Computed values

tetragonal (P42/nmc) ZrO2 with Ge on 6.25% of the cation sites (stress-free, one quasi-random Zr30Ge2O64 cell) was studied in HSE06 (remark: the same calculation in r2SCAN+rVV10 missed its lab check), where its mean static permittivity (at fixed strain) equals 43.3, its lowest principal static permittivity (at fixed strain) equals 19.2, its middle principal static permittivity (at fixed strain) equals 51.4 and its highest principal static permittivity (at fixed strain) equals 59.3.
Within LDA, the tetragonal polymorph of HfO$_{2}$ (P42/nmc) (clamped to the polar phase's (101) plane at 0% biaxial strain, in its own lowest orientation) (remark: the same calculation in r2SCAN+rVV10 missed its lab check; functionals disagree widely) is found to have a mean static permittivity (at fixed strain) of 54.2, a static permittivity normal to the film (at fixed strain, with its fourfold axis at about 45° to the film's normal) of 45.5, a lowest principal static permittivity (at fixed strain) of 18.0, a middle principal static permittivity (at fixed strain) of 69.4 and a highest principal static permittivity (at fixed strain) of 75.1.
Within PBEsol, perovskite BaTiO$_{3}$:Mg,Ta (1 Mg_Ti + 2 Ta_Ti per 8 f.u.) (lowest arrangement found, stress-free, space group Cm, pseudocubic axes a ≤ b ≤ c, single domain at 0 K and fixed strain) (remark: the same calculation in r2SCAN+rVV10 missed its lab check; the cell is polar, so this may be a frozen ferroelectric's response) is found to have a mean static permittivity of 66.9, a static permittivity along a of 71.2, a static permittivity along b of 64.8 and a static permittivity along c of 64.8.
Within r²SCAN+rVV10 with PBEsol's Born charges and ε∞, Zr-doped anatase TiO$_{2}$ (1 Zr replacing Ti per 8 f.u.) ((001) film at +2% biaxial strain, space group P2, the ideal anatase cell's axes a ≤ b, single domain at 0 K and fixed strain) (remark: this method missed its lab check; the cell is polar, so this may be a frozen ferroelectric's response) is found to have a mean static permittivity of 65.1, a static permittivity normal to the film of 32.5, a static permittivity along a of 81.3, a static permittivity along b of 81.3 and a static permittivity along c of 32.6.
Ba,W-codoped polar orthorhombic ZrO$_{2}$ (Pca2₁) with 6.25% Ba and 6.25% W on the cation sites (stress-free, one quasi-random Zr28Ba2W2O64 cell) was studied in r2SCAN (remark: the polar phase is strongly distorted; linear only in small fields; functionals disagree widely), where its mean static permittivity (at fixed strain) equals 55.2, its static permittivity along the long axis a (at fixed strain) equals 25.6, its static permittivity along b (at fixed strain) equals 45.2 and its static permittivity along the polar axis c (at fixed strain) equals 94.9.
Within PBEsol, the P21/c monoclinic phase of Hf$_{0.5}$Zr$_{0.5}$O$_{2}$ with In dopants on 12.5% of cation sites and Ta co-dopants on 12.5% (stress-free, one quasi-random Hf12Zr12In4Ta4O64 cell) is found to have a mean static permittivity (at fixed strain) of 20.2, a lowest principal static permittivity (at fixed strain) of 16.4, a middle principal static permittivity (at fixed strain) of 21.3 and a highest principal static permittivity (at fixed strain) of 22.9.
Within PBEsol, rutile-type TiO$_{2}$ with 1 Y and 1 Sb substituted on the Ti sublattice per 8-formula-unit cell (lowest arrangement found, stress-free, space group C2/m, the ideal rutile cell's axes a ≤ b, single domain at 0 K and fixed strain) (remark: the same calculation in r2SCAN+rVV10 missed its lab check; functionals disagree on whether it's polar; undoped rutile TiO2 comes out much too soft) is found to have a mean static permittivity of 103, a static permittivity along a of 61.7, a static permittivity along b of 61.7 and a static permittivity along c of 186.
Within r2SCAN, monoclinic (P21/c) ZrO2 with Ba on 3.12% of the cation sites and compensating vacancies on 1.56% of the O sites (clamped to the polar phase's (001) plane at 0% biaxial strain, in its own lowest orientation, one quasi-random Zr31BaO63 cell) (remark: not checked against measurements) is found to have a mean static permittivity (at fixed strain) of 20.7, a static permittivity normal to the film (at fixed strain, with its long axis along the film's normal and its twofold axis in the film's plane) of 17.5, a mean optical permittivity of 4.86, a lowest principal static permittivity (at fixed strain) of 17.1, a middle principal static permittivity (at fixed strain) of 22.3 and a highest principal static permittivity (at fixed strain) of 22.7.